When a Si atom (bonded to 2 O at 1.64 to 1.67 Å, 1 N at 1.73 Å and 1 Si at 2.42 Å; 1.5 Å from the defect's centre; 1.5 Å into the amorphous Si4O5N2 from the interface) at an N vacancy (charge 0; spin moment 1 μB; 0.4 Å into the amorphous Si4O5N2 from the interface) in a stack of Si₄O₅N₂-covered Si(001) is calculated with PBEsol ΔSCF on HSE06 geometries (remark: atoms' shifts narrowly missed their lab check; one small model of the interface; the frozen core made Si's shifts 12% too large in test molecules; includes this model's interface dipole), the initial-state component of the Si 2p binding-energy shift, referenced to the average peak position inside the pristine silicon is 1.34 eV and the total minus initial-state Si 2p binding energy shift, both relative to the interior average of the defect-free Si is 0.96 eV.
When a Si atom (bonded to 1 H at 1.50 Å, 2 O at 1.64 Å and 1 Si at 2.28 Å; bonded to the added H; 0.5 Å into the amorphous SiO2 from the interface) at interstitial H (charge 0; spin moment 1 μB; 0.1 Å into the Si from the interface) in a stack of structural model 2 of SiO₂ on (001)-oriented Si is calculated with PBEsol ΔSCF on HSE06 geometries (remark: atoms' shifts narrowly missed their lab check; one small model of the interface; the frozen core made Si's shifts 12% too large in test molecules; includes this model's interface dipole), the initial-state component of the Si 2p binding-energy shift, referenced to the average peak position inside the pristine silicon is 0.75 eV and the total minus initial-state Si 2p binding energy shift, both relative to the interior average of the defect-free Si is 0.91 eV.
We ran PBEsol ΔSCF on HSE06 geometries on a Si atom (bonded to 3 Si at 2.35 to 2.41 Å; 2.1 Å from the defect's centre; 5.1 Å into the Si from the interface) at a Si vacancy (charge -1; spin moment 1 μB; 3.8 Å into the Si from the interface) in a stack of Si3N4 on Si(001) (remark: atoms' shifts narrowly missed their lab check; one small model of the interface; atoms move off their sites; the frozen core made Si's shifts 12% too large in test molecules) and found that its initial-state component of the Si 2p binding-energy shift, referenced to the average peak position inside the pristine silicon is -0.42 eV and its total minus initial-state Si 2p binding energy shift, both relative to the interior average of the defect-free Si is -0.36 eV.